Within PBEsol, NiGa2 (Fm-3m, No. 225) is found to have a shear modulus G of 42 GPa and a Young's modulus (Y) of 112 GPa.
Within r2SCAN+rVV10, TlSr6Ag3Te14 (P63/mcm) is found to have a shear modulus G of 19 GPa and a Young's modulus (Y) of 49 GPa.
Sc2Si4O11 (C2/c, No. 15) was studied in r2SCAN, where its shear modulus G equals 65 GPa and its Young's modulus (Y) equals 164 GPa.
Within r2SCAN+U, NiCoO2 (P4/mmm, No. 123) is found to have a shear modulus G of 93 GPa and a Young's modulus (Y) of 241 GPa.
Within r2SCAN+D4, TiSb2S5 (C2/m, No. 12) is found to have a shear modulus G of 14 GPa and a Young's modulus (Y) of 34 GPa.
Cu3BS4 (P-43m, No. 215) was studied in r2SCAN, where its shear modulus G equals 51 GPa and its Young's modulus (Y) equals 132 GPa.
RhAl3 (P63/mmc, No. 194) was studied in r2SCAN, where its shear modulus G equals 69 GPa and its Young's modulus (Y) equals 178 GPa.
Within r2SCAN+rVV10, PbPo (lead polonide) (Fm-3m, No. 225) is found to have a shear modulus G of 25 GPa and a Young's modulus (Y) of 63 GPa.